Within r2SCAN+SOC + Boltzmann transport with a constant mean free path, rhombohedral Pd₄Lu₃ [R3̄, no. 148] (r2SCAN structure) (remark: the same calculation in r2SCAN missed its lab check; the mean Hall coefficient's sign depends on the scattering that is assumed) is found to have an initial slope dρ_H/dB of the ordinary Hall resistivity for B ∥ a at 295 K (negative if electron-like) of 2.40 ×10⁻¹⁰ m³/C, a weak-field ordinary Hall constant at 295 K for a c-axis field (positive if hole-like) of 0.630 ×10⁻¹⁰ m³/C and an orientation-averaged normal Hall coefficient at 295 K (low field, negative for n-type conduction) of 1.81 ×10⁻¹⁰ m³/C. The initial uptake of MoCl5 after the inhibitor HCOOH (100 Pa; a layer with a one-molecule gap in each cell wherever it stays) on bare W(110) vs. amorphous Si₃N₄, NH₂ and NH densities 4.3 and 4.3 nm⁻² (precursor at 10 Pa) was studied in transition-state theory on optB88-vdW//r2SCAN+rVV10 (no better than guessing on published processes) (remark: r2SCAN+rVV10 missed its lab check on sticking probabilities; first steps on ideal surfaces, not a film's selectivity; one patch of a glass that a learned potential made; the limits are for a further step that takes 1 s or no time; the slab has a lower form; this approach missed its lab check on selectivity; uptake on Si3N4 may be too low), where its lower bound on log10(r_uptake on W(110) / r_uptake on Si₃N₄) at 250 °C equals 0.5 and its upper limit of the log10 uptake-rate ratio W(110)/Si₃N₄ at 250 °C equals 4.0. Within DFT-r2SCAN, Al at the coincidence interface of Mo(110) with N-terminated TiN(111) (one solute atom per 0.98 nm², matched at 14:13 surface cells, rotated by 0.8°, TiN strained by 0.2% and -2.7%) (remark: not checked against measurements; an idealized interface, with no sites tried inside the TiN; the fracture surfaces are metastable) is found to have a ΔE_seg (free surface) for a solute moving from a bulk Mo substitutional site onto the TiN fracture surface, negative if bound of -1.71 eV. the gas-phase dissociative ionization e⁻ + Fe(O2CH) → Fe + O2CH⁺ (rearranged) + 2 e⁻ was studied in ωB97M-V//ωB97X-D3(BJ) (remark: not checked against measurements; a ground state's spin is unsure), where its thermochemical reaction threshold ΔE(0 K) equals 11.05 eV. Within DFT-r2SCAN, an In atom (with a share of the trapped electrons; neighbours O at 2.10, 2.12, 2.16 and 2.35 Å; nearest metal Ga at 2.74 Å; 1.77 Å from the defect) at an O vacancy holding one H (charge -1; as H on metal; the missing O was bonded to 1 In and 2 Ga; nearest metals Ga at 1.7 Å, In at 1.8 Å, Ga at 2.3 Å, Ga at 3.2 Å and Ga at 3.3 Å) in In-Ga-Zn oxide (amorphous, 1:4:1 metal atomic ratio) (remark: such values missed their lab check, which had only other elements; a learned potential made the glass; metals trap two of the electrons, and in HSE06 such forms are almost never as stable as charge +1) is found to have a QCC C_Q for In-115 of -151 MHz and an asymmetry parameter η of the electric field gradient tensor of 0.53. Within DFT-HSE06, a vacancy of Ge in diamond-cubic Ge [Fd-3m] (net spin 1 μB at charge -1 and 2 μB at charge -2, in a metastable form at charge -1) (remark: the spin is unsure; less sure for a partly filled level; depends on the cell's size) is found to have a (-1/-2) charge transition level above the VBM of 0.33 eV and a (-1/-2) charge transition level below the CBM of 0.46 eV. Within RPBE//rev-vdW-DF2, the reaction Al(C2H5)3Cl* + Ti(N(CH3)2)2Cl* → Ti(N(CH3)2)2(C2H5)Cl* + Al(C2H5)2Cl* on Al-terminated Al3Ti(110) (remark: only an estimate, as no saddle converged) is found to have an E_act vs. separately adsorbed reactants of 1.49 eV. Within transition-state theory on r2SCAN+rVV10 (no better than guessing on published processes), the initial uptake of SnCl4 with no inhibitor on H-passivated Si(100)-2×1 surface (one H per dimer atom) relative to amorphous SiO₂ with 4.1 OH groups per nm² (precursor at 10 Pa) (remark: this method missed its lab check on sticking probabilities; first steps on ideal surfaces, not a film's selectivity; one patch of a glass that a learned potential made; the limits are for a further step that takes 1 s or no time; the slab has a lower form; this approach missed its lab check on selectivity; uptake on H-terminated Si may be too low; uptake on SiO2 may be too low) is found to have a lower bound on log10 of the ratio of the uptake rate on H-terminated Si to that on SiO₂ at 250 °C of -9.6, a lower bound on log10 of the ratio of the uptake rate on H-terminated Si to that on SiO₂ at 400 °C of -7.4, a lower bound on log10 of the ratio of the uptake rate on H-terminated Si to that on SiO₂ at 550 °C of -7.5, a log10 uptake rate ratio (H-terminated Si/SiO₂, 250 °C, upper bound) of -6.2, a log10 uptake rate ratio (H-terminated Si/SiO₂, 400 °C, upper bound) of -4.7 and a log10 uptake rate ratio (H-terminated Si/SiO₂, 550 °C, upper bound) of -3.7. Within RPBE//r2SCAN+rVV10, the reaction Hf(SCH3)2* + 2 Cl* → Hf vacancy + HfCl2(SCH3)2(g) at a top Hf atom (originally bonded to 4 O and 3 Cl) on chlorinated m-HfO₂(1̄11) with 9.2 Cl/nm² (1.31 nm² cell) (remark: not checked against measurements; includes the strain of a crowded layer; may include a rearrangement of the surface) is found to have an energy to desorb the etch product of -0.26 eV. Within B2GP-PLYP-D3(BJ)//ωB97X-D3(BJ), the gas-phase dissociation Al(hfac) → Al + hfac (hfac: hexafluoroacetylacetonato) (remark: not checked against measurements) is found to have a BDE at 0 K of 5.42 eV. Within HSE06 on r2SCAN geometries, an O atom (bonded to 2 In and 2 Ga; 3.22 Å from the defect) at interstitial H (charge +1; as a hydroxyl; nearest metals Zn at 2.2 Å, In at 2.6 Å, Ga at 2.7 Å, In at 2.8 Å and Ga at 2.9 Å) in amorphous-phase InGaZnO₄ (remark: such values missed their lab check; a learned potential made the glass) is found to have a ¹⁷O quadrupole coupling constant (C_Q) of 3.34 MHz. The etch step CHF3(g) → CHF2 (on 1 O and 1 Zr) + F (on 2 Zr) (CHF3 breaking its C-F bond) on m-ZrO₂(1̄11), clean surface (1.33 nm² cell) was studied in rev-vdW-DF2//r2SCAN+rVV10 (remark: not checked against measurements), where its adsorption energy before reaction (negative if bound) equals -0.54 eV and its reaction energy from the separated reactants to the product equals -2.15 eV.